| Crystal | Symmetry | System | Functional | Remark | Result | experimental value |
|---|---|---|---|---|---|---|
| NiPrZn₄ | P-6m2, no. 187 | - | DFT-r2SCAN | - | ρ 7.70 g/cc; ΔE vs. competing phases 3 meV atom⁻¹; density of states at the Fermi level 0.52 per eV per atom | - |
| CuRuY | Pnma, no. 62 | - | DFT-r2SCAN | - | bulk modulus 117 GPa | - |
| (21-30)-oriented Co₂In₄Sc₃ surface | P-6, no. 174 | - | DFT-r2SCAN | - | surface energy σ 1.3 J/m² | - |
| BaAlGeF | P4/nmm | - | r²SCAN+rVV10 | - | modulus of rigidity (G) 32 GPa; tensile modulus 81 GPa | - |
| (012)-oriented BaCuLaTe₃ surface | Pnma, no. 62 | - | r²SCAN+rVV10 | perhaps lowered by a distortion | surface energy σ 0.6 J/m² | - |
| Th2Ge3Sb | Amm2 | - | DFT-r2SCAN | - | V/N 25 A^3/atom | - |
| N₂SiSr | P2₁/c, no. 14 | - | DFT-r2SCAN | - | maximum directional lattice thermal conductivity at 300 K from the Boltzmann transport equation with r2SCAN 5.41 W m⁻¹ K⁻¹ | - |
| PbZr2O6 | P-31m | - | B3LYP | without LO-TO splitting | highest optical phonon frequency at Γ 647 1/cm | - |
| HfPTi₂ | Cmcm, no. 63 | - | DFT-r2SCAN | - | formation energy -0.9 eV/atom | - |
| (101)-oriented Al₅Zr₄ surface | I4/mmm, no. 139 | - | DFT-r2SCAN | - | surface energy σ 1.8 J/m² | - |
| Nd2RhAg | P21/m | (10-1) surface | DFT-r2SCAN | - | workfunction 3.1 eV | - |
| filled skutterudite CaOs₄Sb₁₂ | Im-3, no. 204 | - | DFT-r2SCAN | - | net magnetization 0.0 μB per atom | - |
| digenite (Cu₉S₅) | - | - | r²SCAN+rVV10 | - | ρ 5.99 g/cc; ΔE vs. competing phases 71 meV atom⁻¹; atomization energy per atom 3.92 eV/atom; density of states at the Fermi level 0.33 per eV per atom | Cu9S5 (digenite): density 5.546 g/cm³ (measured density) |
| (131)-oriented K₂S₃Th surface | C2/m, no. 12 | - | r²SCAN+rVV10 | - | surface energy σ 0.5 J/m² | - |
| (130)-oriented NbSnTi₂ surface | Cmcm, no. 63 | - | DFT-r2SCAN | - | surface energy σ 1.9 J/m² | - |
| Ga₂MgN₄Si | I-42m, no. 121 | - | DFT-HSE06 | - | calculated band gap 4.2 eV | - |